Calculated properties

| Compound | Space group | Case | observed | Theory | Result |
|---|---|---|---|---|---|
| Pb3Ge3WO12 | R3 | +2% biaxial strain in the (0001) plane | - | DFT (PBEsol) | energy relative to the unstrained structure 1.770 meV atom⁻¹; direction-averaged in-plane stress σip (positive for tension) 0.969 GPa |
| NaVSeS | P-6m2 | - | - | DFT (PBEsol) | computed smallest valence-to-conduction band gap at the same k-point 0.211 eV |
| brookite TiO2 | - | +1.5% uniaxial deformation along [010] | unstrained TiO2 (anatase, I41/amd): hole mass 0.8 m_e (298 K) | GFN1-xTB (tight binding) | mh* (harmonic average over directions) 2.713 m_0; energy relative to the unstrained structure 1.269 meV atom⁻¹; uniaxial tensile stress (negative in compression) 2.748 GPa |
| MoW3Se4Te4 | No. 156 | - | - | rev-vdW-DF2 | a-axis lattice constant 3.416 Å; c lattice constant 27.20 Å; density ρ 8.900 g/cm3; average distance from each atom to its closest neighbor 2.629 Å |
| TiHfY2O7 | No. 12 | C2/m ordering, 0% unlike pairs | - | DFT (PBE) | average volume per atom 16 A^3/atom |
| Cd2SnPb2Te5 | No. 160 | - | - | PET-MAD-S 1.6 (machine-learned potential) | bulk modulus 42 GPa |
| TiSiC2 | P3m1 | -2.4% uniaxial strain along [1-100] | - | DFT (PBE) | average volume per atom 12 A^3/atom |
| Ta3HfC2 | P63/mmc | - | - | AM05 | average volume per atom 14 A^3/atom |
| AlCuI4 | - | two-dimensional crystal, both in-plane lattice constants changed by +1% | - | PBE+D3(BJ) | electron affinity (EA) 4.3 eV |
| NbVLi2O6 | No. 225 | - | - | HSE03 | computed band-gap energy 1.5 eV |
| Al2PAs | No. 160 | - | - | DFT-LDA | Hill-averaged shear modulus GH 44.09 GPa; VRH-averaged elastic modulus E 112.3 GPa; C11 150.2 GPa; C12 53.69 GPa; C13 44.31 GPa |
| Ni7PtCo2Fe2 | No. 25 | +4.5% (001) biaxial strain | - | DFT (PBE) | net magnetization 1.1 μB/atom |